Q: What does r2SCAN give for AuCuSn8 in C222 (remark: doubtful: it includes the strain energy of another functional's geometry)?
A: The E_form is 0.1 eV/atom.